V6WMo in Amm2, Ta substituting for Mo, 1 in 4 by r2SCAN+rVV10 => electronic density of states near the Fermi level (within about 0.4 eV) 1.273 states/eV per atom
Sr3Zn2Sn2 in Immm, (100) surface, 11.4 Å film by HSE06 => electron work function 3.2 eV
Hf2Ti2CN3 in P4/mmm, neutral N vacancy (next to 4 Hf and 2 Ti), 32-atom cell, from the pure elements by AM05 (remark: doubtful: it includes the strain energy of another functional's geometry) => energy of formation 3.9 eV
L12 Pt3Sn in Pm-3m, Li substituting for Sn, 1 in 8 by PBEsol => electronic density of states near the Fermi level (within about 0.4 eV) 0.444 states/eV per atom